compound; space group; case; method; mean density of states in a window of roughly ±0.2 eV centred on EF [states/eV per atom]
HfZrW2Ge2; No. 107; in the unit cell of HfZrV2Ge2; optB88-vdW; 0.420